{"compound": "hexagonal Nb3CoAl3Si2", "space_group": "No. 189", "method": "HSE12", "density of states within about 0.2 eV of the Fermi energy [states/eV per atom]": 0.241}
{"compound": "tetragonal CaCdSe2", "space_group": "No. 123", "method": "DFT (PBEsol)", "density of states within about 0.2 eV of the Fermi energy [states/eV per atom]": 0.161, "Fermi velocity averaged over the Fermi surface [10⁵ m/s]": 3.429, "Voigt–Reuss–Hill shear modulus [GPa]": 30.27, "aggregate Young's modulus Y (VRH) [GPa]": 77.68, "C11 [GPa]": 100.3, "C12 [GPa]": 47.16}